Simulation summary

compound  symmetry  functional  result
Ni3Rh2Se8  C2/m, #12  r2SCAN meta-GGA  partial DOS of Ni 3d states at EF per eV and Ni atom 0.33; partial DOS of Rh 4d states at EF per eV and Rh atom 0.45; partial DOS of Se 4p states at EF per eV and Se atom 0.36
CuPdPtTa  I-4m2, #119  r2SCAN meta-GGA  partial DOS of Ta 5d states at EF per eV and Ta atom 0.94; partial DOS of Pd 4d states at EF per eV and Pd atom 0.16; partial DOS of Pt 5d states at EF per eV and Pt atom 0.16; partial DOS of Cu 3d states at EF per eV and Cu atom 0.052
AsBiGaSr2  P21/m, #11  r2SCAN+rVV10  partial DOS of Sr 4d states at EF per eV and Sr atom 0.34; partial DOS of Ga 4s states at EF per eV and Ga atom 0.11; partial DOS of Ga 4p states at EF per eV and Ga atom 0.48; partial DOS of Bi 6s states at EF per eV and Bi atom 0.034; partial DOS of Bi 6p states at EF per eV and Bi atom 0.33; partial DOS of As 4s states at EF per eV and As atom 0.005
AgPd3Zn12  P4/mmm, #123  r2SCAN meta-GGA  partial DOS of Pd 4d states at EF per eV and Pd atom 0.16; partial DOS of Ag 4d states at EF per eV and Ag atom 0.034; partial DOS of Zn 3d states at EF per eV and Zn atom 0.006
Ag2SiSnSr  I4mm, #107  r2SCAN meta-GGA  partial DOS of Sr 4d states at EF per eV and Sr atom 0.27; partial DOS of Ag 4d states at EF per eV and Ag atom 0.068; partial DOS of Sn 5s states at EF per eV and Sn atom 0.039; partial DOS of Sn 5p states at EF per eV and Sn atom 0.50; partial DOS of Si 3p states at EF per eV and Si atom 0.35
Cu2PdZr2  P4/mbm, #127  r2SCAN meta-GGA  partial DOS of Zr 4d states at EF per eV and Zr atom 1.30; partial DOS of Pd 4d states at EF per eV and Pd atom 0.20; partial DOS of Cu 3d states at EF per eV and Cu atom 0.15
CuMg3PdRhY3  P-6, #174  r2SCAN meta-GGA  partial DOS of Y 4d states at EF per eV and Y atom 1.31; partial DOS of Rh 4d states at EF per eV and Rh atom 0.32; partial DOS of Pd 4d states at EF per eV and Pd atom 0.13; partial DOS of Cu 3d states at EF per eV and Cu atom 0.10
AgAu6In  Amm2, #38  r2SCAN meta-GGA  partial DOS of Ag 4d states at EF per eV and Ag atom 0.053; partial DOS of Au 5d states at EF per eV and Au atom 0.088; partial DOS of In 5s states at EF per eV and In atom 0.12; partial DOS of In 5p states at EF per eV and In atom 0.45
AgBiPd4  C2/m, #12  r2SCAN meta-GGA  partial DOS of Pd 4d states at EF per eV and Pd atom 0.31; partial DOS of Ag 4d states at EF per eV and Ag atom 0.067; partial DOS of Bi 6s states at EF per eV and Bi atom 0.080; partial DOS of Bi 6p states at EF per eV and Bi atom 0.48
AtAu5Cs8  I-4, #82  r2SCAN meta-GGA  partial DOS of Au 5d states at EF per eV and Au atom 0.008; partial DOS of At 6p states at EF per eV and At atom 0.13
B2Co3Mg  P6422, #181  r2SCAN meta-GGA  partial DOS of Co 3d states at EF per eV and Co atom 0.53; partial DOS of B 2p states at EF per eV and B atom 0.11
AgLaPdSi2  I-4m2, #119  r2SCAN meta-GGA  partial DOS of La 5d states at EF per eV and La atom 0.50; partial DOS of La 4f states at EF per eV and La atom 0.082; partial DOS of Pd 4d states at EF per eV and Pd atom 0.24; partial DOS of Ag 4d states at EF per eV and Ag atom 0.078; partial DOS of Si 3p states at EF per eV and Si atom 0.33
Cr2K2MnTe6  C2/m, #12  r2SCAN+rVV10  partial DOS of Mn 3d states at EF per eV and Mn atom 0.30; partial DOS of Cr 3d states at EF per eV and Cr atom 0.094; partial DOS of Te 5s states at EF per eV and Te atom 0.008; partial DOS of Te 5p states at EF per eV and Te atom 0.27
Au2CuGeSe4  I-4, #82  r2SCAN meta-GGA  partial DOS of Cu 3d states at EF per eV and Cu atom 0.63; partial DOS of Au 5d states at EF per eV and Au atom 0.54; partial DOS of Ge 4s states at EF per eV and Ge atom 0.014; partial DOS of Ge 4p states at EF per eV and Ge atom 0.062; partial DOS of Se 4p states at EF per eV and Se atom 0.75
As2BaRuTa  I-4m2, #119  r2SCAN meta-GGA  partial DOS of Ba 5d states at EF per eV and Ba atom 0.30; partial DOS of Ta 5d states at EF per eV and Ta atom 0.90; partial DOS of Ru 4d states at EF per eV and Ru atom 0.96; partial DOS of As 4s states at EF per eV and As atom 0.019; partial DOS of As 4p states at EF per eV and As atom 0.20
Au2AgGa  P4/mmm  r2SCAN meta-GGA  partial DOS of Au 5d states at EF per eV and Au atom 0.099; partial DOS of Ag 4d states at EF per eV and Ag atom 0.047; partial DOS of Ga 4s states at EF per eV and Ga atom 0.26; partial DOS of Ga 4p states at EF per eV and Ga atom 0.26
CZn2Zr4  Fd-3m, #227  r2SCAN meta-GGA  partial DOS of Zr 4d states at EF per eV and Zr atom 0.72; partial DOS of Zn 3d states at EF per eV and Zn atom 0.017; partial DOS of C 2p states at EF per eV and C atom 0.066
Hf2RuSi2  C2/m, #12  r2SCAN meta-GGA  partial DOS of Hf 5d states at EF per eV and Hf atom 0.48; partial DOS of Ru 4d states at EF per eV and Ru atom 0.46; partial DOS of Si 3p states at EF per eV and Si atom 0.11
La4GeBiSe2  P2/m  r2SCAN+rVV10  partial DOS of Se 4p states at EF per eV and Se atom 0.045
Co3ScZr2  P4/mmm, #123  r2SCAN meta-GGA  partial DOS of Sc 3d states at EF per eV and Sc atom 0.33; partial DOS of Zr 4d states at EF per eV and Zr atom 0.50; partial DOS of Co 3d states at EF per eV and Co atom 0.17
AgBr8Hg2Tl2  C2/m, #12  r2SCAN+rVV10  partial DOS of Tl 6s states at EF per eV and Tl atom 0.001; partial DOS of Tl 6p states at EF per eV and Tl atom 0.004; partial DOS of Ag 4d states at EF per eV and Ag atom 0.46; partial DOS of Hg 5d states at EF per eV and Hg atom 0.001; partial DOS of Br 4p states at EF per eV and Br atom 0.16
AlCuZr2  Amm2, #38  r2SCAN meta-GGA  partial DOS of Zr 4d states at EF per eV and Zr atom 1.50; partial DOS of Cu 3d states at EF per eV and Cu atom 0.19; partial DOS of Al 3p states at EF per eV and Al atom 0.43
MgPt7Si2  I4/mmm, #139  r2SCAN meta-GGA  partial DOS of Pt 5d states at EF per eV and Pt atom 0.41; partial DOS of Si 3p states at EF per eV and Si atom 0.22
Sr2Zn4AlSi3  P-4m2  r2SCAN meta-GGA  partial DOS of Sr 4d states at EF per eV and Sr atom 0.23; partial DOS of Zn 3d states at EF per eV and Zn atom 0.012; partial DOS of Al 3p states at EF per eV and Al atom 0.31; partial DOS of Si 3p states at EF per eV and Si atom 0.27
GaMoNb3  Imma, #74  r2SCAN meta-GGA  partial DOS of Nb 4d states at EF per eV and Nb atom 0.63; partial DOS of Mo 4d states at EF per eV and Mo atom 0.48; partial DOS of Ga 4s states at EF per eV and Ga atom 0.014; partial DOS of Ga 4p states at EF per eV and Ga atom 0.22
C2Zr3  P-3m1, #164  r2SCAN meta-GGA  partial DOS of Zr 4d states at EF per eV and Zr atom 0.55; partial DOS of C 2p states at EF per eV and C atom 0.061
Rh2RuSc3Si3  Amm2, #38  r2SCAN meta-GGA  partial DOS of Sc 3d states at EF per eV and Sc atom 0.39; partial DOS of Ru 4d states at EF per eV and Ru atom 0.55; partial DOS of Rh 4d states at EF per eV and Rh atom 0.29; partial DOS of Si 3p states at EF per eV and Si atom 0.22
BaPtZn  Pnma, #62  r2SCAN meta-GGA  partial DOS of Ba 5d states at EF per eV and Ba atom 0.39; partial DOS of Pt 5d states at EF per eV and Pt atom 0.099; partial DOS of Zn 3d states at EF per eV and Zn atom 0.004
CoCr4V5  P4/mmm, #123  r2SCAN meta-GGA  partial DOS of V 3d states at EF per eV and V atom 0.89; partial DOS of Cr 3d states at EF per eV and Cr atom 0.53; partial DOS of Co 3d states at EF per eV and Co atom 0.36
Cu3Hf2Rh  P4mm, #99  r2SCAN meta-GGA  partial DOS of Hf 5d states at EF per eV and Hf atom 0.65; partial DOS of Rh 4d states at EF per eV and Rh atom 0.46; partial DOS of Cu 3d states at EF per eV and Cu atom 0.074
GePt2Sc  P63/mmc, #194  r2SCAN meta-GGA  partial DOS of Sc 3d states at EF per eV and Sc atom 0.42; partial DOS of Pt 5d states at EF per eV and Pt atom 0.17; partial DOS of Ge 4s states at EF per eV and Ge atom 0.033; partial DOS of Ge 4p states at EF per eV and Ge atom 0.33
Hf3Ni2Zn  P4/mmm, #123  r2SCAN meta-GGA  partial DOS of Hf 5d states at EF per eV and Hf atom 1.05; partial DOS of Ni 3d states at EF per eV and Ni atom 0.66; partial DOS of Zn 3d states at EF per eV and Zn atom 0.020